single Pt atom adsorbed at the B step edge (triangular microfacet) of Ir(111)
functional: transition-state theory on PBEsol with r²SCAN+rVV10's prefactor
remark: the same calculation in r2SCAN+rVV10 missed its lab check on barriers
on-terrace surface-diffusion hopping rate per path at 25 °C: 1.4e+07 s⁻¹
on-terrace surface-diffusion hopping rate per path at 100 °C: 1.4e+08 s⁻¹
on-terrace surface-diffusion hopping rate per path at 250 °C: 2.1e+09 s⁻¹
on-terrace surface-diffusion hopping rate per path at 400 °C: 9.3e+09 s⁻¹

single Sb atom adsorbed at the B step edge (triangular microfacet) of Hf(0001)
functional: transition-state theory on RPBE with PBEsol's prefactor
remark: the same calculation in r2SCAN+rVV10 missed its lab check on barriers
on-terrace surface-diffusion hopping rate per path at 25 °C: 1.5e+10 s⁻¹
on-terrace surface-diffusion hopping rate per path at 100 °C: 3.8e+10 s⁻¹

a single Rh adatom at a close-packed step of Pt(100)
functional: transition-state theory on RPBE with r²SCAN+rVV10's prefactor
remark: the same calculation in r2SCAN+rVV10 missed its lab check on barriers; functionals disagree on its spin
on-terrace surface-diffusion hopping rate per path at 25 °C: 3.5e-05 s⁻¹
on-terrace surface-diffusion hopping rate per path at 100 °C: 0.090 s⁻¹
on-terrace surface-diffusion hopping rate per path at 250 °C: 680 s⁻¹
on-terrace surface-diffusion hopping rate per path at 400 °C: 97000 s⁻¹

a single Pd adatom at an A step (with a square microfacet) of Ni(111)
functional: transition-state theory on r²SCAN+rVV10 with RPBE's prefactor
remark: this method missed its lab check on barriers
on-terrace surface-diffusion hopping rate per path at 25 °C: 3.1e+10 s⁻¹
on-terrace surface-diffusion hopping rate per path at 100 °C: 6.8e+10 s⁻¹

a single Bi adatom at an A step (with a square microfacet) of Re(0001)
functional: transition-state theory on PBEsol with r²SCAN+rVV10's prefactor
remark: the same calculation in r2SCAN+rVV10 missed its lab check on barriers; only a scale, as the barrier is under 3 kT
on-terrace surface-diffusion hopping rate per path at 25 °C: 4.9e+10 s⁻¹
on-terrace surface-diffusion hopping rate per path at 100 °C: 8.5e+10 s⁻¹
on-terrace surface-diffusion hopping rate per path at 250 °C: 1.6e+11 s⁻¹
on-terrace surface-diffusion hopping rate per path at 400 °C: 2.3e+11 s⁻¹

lone Co adatom at a square-microfaceted A step on Au(111)
functional: transition-state theory on RPBE with r²SCAN+rVV10's prefactor
remark: the same calculation in r2SCAN+rVV10 missed its lab check on barriers
on-terrace surface-diffusion hopping rate per path at 25 °C: 2e+10 s⁻¹
on-terrace surface-diffusion hopping rate per path at 100 °C: 4.9e+10 s⁻¹

single Ti adatom at a densely packed step edge of Rh(100)
functional: transition-state theory on PBEsol
remark: the same calculation in r2SCAN+rVV10 missed its lab check on barriers
on-terrace surface-diffusion hopping rate per path at 25 °C: 0.49 s⁻¹
on-terrace surface-diffusion hopping rate per path at 100 °C: 180 s⁻¹
on-terrace surface-diffusion hopping rate per path at 250 °C: 140000 s⁻¹
on-terrace surface-diffusion hopping rate per path at 400 °C: 6e+06 s⁻¹

single Hf atom adsorbed at the B step edge (triangular microfacet) of Al(111)
functional: transition-state theory on r²SCAN+rVV10
remark: this method missed its lab check on barriers; the adatom is metastable, as it's lower once it enters or rearranges the surface
on-terrace surface-diffusion hopping rate per path at 25 °C: 2.2e+08 s⁻¹
on-terrace surface-diffusion hopping rate per path at 100 °C: 1.4e+09 s⁻¹
on-terrace surface-diffusion hopping rate per path at 250 °C: 1.1e+10 s⁻¹
on-terrace surface-diffusion hopping rate per path at 400 °C: 3.4e+10 s⁻¹

lone Au adatom at a square-microfaceted A step on Ru(0001)
functional: transition-state theory on r²SCAN+rVV10 with PBEsol's prefactor
remark: this method missed its lab check on barriers; the slab's magnetism may be an artefact
on-terrace surface-diffusion hopping rate per path at 25 °C: 1.5e+10 s⁻¹
on-terrace surface-diffusion hopping rate per path at 100 °C: 3.4e+10 s⁻¹